Calculated properties

At the r2SCAN on HSE06 geometries level, C on N's site next to a vacancy of N in wurtzite AlN (P63mc) (charge +3, spin 1/2, about Cs symmetry, nucleus: Al with 4 N at 1.88 to 1.92 Å, 4.82 Å from the atom with the most spin, mean of 2 alike) (remark: the isotropic part lacks core polarization) shows a ²⁷Al Fermi contact coupling A_iso of 5.81 MHz and a ²⁷Al dipolar hyperfine coupling b (A_∥ = a_iso + 2b) of 1.72 MHz.
At the PBEsol on HSE06 geometries level, the Si_Al-V_O complex in sapphire (Al₂O₃) (charge -2, spin 1/2, about C1 symmetry, nucleus: Al with 5 O at 1.88 to 2.06 Å, 2.29 Å from the atom with the most spin) (remark: the isotropic part lacks core polarization) shows a ²⁷Al Fermi contact coupling A_iso of 29.8 MHz and a ²⁷Al dipolar hyperfine coupling b (A_∥ = a_iso + 2b) of 3.59 MHz.